| crystal | space group | functional | result |
|---|---|---|---|
| hexagonal (2H) AlGaN₂ of thickness 20 µm and dopant concentration 2.8·10¹⁶ cm⁻³ | - | PBEsol | formation energy relative to the binaries 7.9 meV/atom |
| TaCoSr₂O₆ | Fm3̄m, #225 | HSE06 | bandgap calculated with the HSE06 hybrid functional 3.97 eV |
| SnRbTeCl | Pmn2₁, #31 | r2SCAN | total magnetic moment per atom 0.00 μB/atom |
| mullite-type Al₅O₉B | - | r2SCAN | total magnetic moment per atom 0.00 μB/atom |